bare, unpassivated (110) GaAs, surface As atom (bonded to 3 Ga, and to Pt of the adsorbate; 0.2 Å below the adsorbate-free surface's top heavy atom) beside intact adsorbed Pt(MeCp)Me3, surface concentration Γ = 0.74 nm⁻² | r2SCAN+rVV10 (remark: partly dissociated, with a bond stretched by over 18%) | shortest bond length As-Ga: 2.42 Å | longest bond length As-Ga: 2.50 Å | bond length As-Pt (to the adsorbate): 2.56 Å